Calculated properties

When an ordered Mg0.8Cd0.2Se(11-20) slab in R3m (4.3-Å-thick slab) is calculated with PBE, the ionisation energy is 6.25 eV.
When the (010) surface of Ga3AlN4 in Cm (4.7 Å film) is calculated with LDA, the ionisation energy is 5.77 eV.